According to r2SCAN+rVV10, the band of the Hf-O stretch of OH bonded to Hf (one mode per cell) at the reacting site before the step (O)2HfCl2* + H2O → (O)2HfCl(OH)* + HCl (earlier: HfCl4 binds at O-H and loses Cl as HCl, then the grafted group loses Cl as HCl to another O-H) on hydroxylated monoclinic HfO2(-111) slab carrying 2.3 bridging and 2.3 terminal OH groups per square nanometer (in-plane cell area of 1.3 nm²) (remark: such values missed their lab check in r2SCAN+rVV10) has a harmonic vibrational frequency of 583 cm^-1 and a ν̃_harm with H replaced by ²H of 578 cm^-1.